## amorphous SiO₂ with a surface OH density of 4.1 nm⁻², band of the O-H stretch of hydrogen-bonded OH bonded to Si (one mode per cell) at the reacting site before the step O-H* + O-HfCl3* → (O)2HfCl2* + HCl (earlier: HfCl4 binds at O-H and loses Cl as HCl), 1.5 nm² cell
r2SCAN+rVV10 results
remark: not checked against measurements; one small patch, and a learned potential made the glass
IR band intensity per simulation cell (electric field along the surface normal): 18 km/mol

## bare silicon (001) surface with a 2×1 reconstruction, band of the Si-Si stretch of Si bonded to two Cl and two Si (mixed with the motion of the slab's own bonds; the lower in wavenumber of 2 such; one mode per cell) at the reacting site after the step SiCl2(g) → SiCl2* (at the two atoms of one dimer (bare Si and bare Si)), 2.4 nm² cell
r2SCAN+rVV10 results
remark: not checked against measurements; this method's intensities are noisy on Si and Ge, and weak ones by twofold or more; the product may have lower forms; less sure, as it couples to atoms that were held
IR band intensity per simulation cell (electric field along the surface normal): 0.4 km/mol